Computed values

DFT (r2SCAN) gives tetragonal RhRu4V5 (space group P4/mmm) a Rh magnetic moment of 0.39 Bohr magnetons.

DFT (r2SCAN) gives tetragonal In4PdZr5 (space group P4/mmm) a partial DOS of Zr 4d states at E_F per eV and Zr atom of 0.93, a partial DOS of Pd 4d states at E_F per eV and Pd atom of 0.31, a partial DOS of In 5s states at E_F per eV and In atom of 0.018 and a partial DOS of In 5p states at E_F per eV and In atom of 0.14.

DFT (r2SCAN) gives monoclinic Al2AgLa2 (space group C2/m) an E_form of -0.40 eV per atom.

r2SCAN+U predicts that V2O3 (space group P21/c) has an electron effective mass at 4° from the a axis of 5.2 mₑ and an effective electron mass at 4° to the ab-plane normal of 14 mₑ.